Computed values

1. B substituting for Si at the Σ3 (112)[1-10] symmetric tilt grain boundary in diamond-cubic Si, substitution for Si, distance to boundary plane 3.4 Å, q = 0, one solute atom every 1.45 nm²: r2SCAN meta-GGA (remark: not checked against measurements; its zero is rough, as the thin grains aren't like the bulk; a carrier is delocalized, so it depends on the cell's size) E$_{seg}$ vs. substitutional solute in bulk Si (E$_{seg}$ < 0: segregation favored) 0.02 eV